Computed values

Formula  Space group  Functional  Elastic Debye temperature [K]
PdTa  P4/mmm, #123  WC  309.2
ordered BaSrTiTe1.5Se2.5  P1, #1  PET-OMat-S (machine-learned potential)  155.5
TlYSTe  R3m, #160  LDA  189.2
Sb2SiO5  Cmc21, #36  MACE-MPA-0+D3(BJ) (machine-learned potential)  375.1
InCuMgS3  Cm, #8  PBEsol  290.5
Sc4As3Se  Cmmm, #65  PBEsol  421.1
AgLaMgP2  P3m1, #156  LDA  358.2
IrV2C  R3m, #160  PBEsol  556.0
InCaSe2  P4/mmm, #123  LDA  244.7
Mg3PCl3  Pm, #6  PBEsol  222.6
Ta3Mn  P4/mmm  r2SCAN  243.6
TiSiC2  P63mc, #186  PBEsol  680.0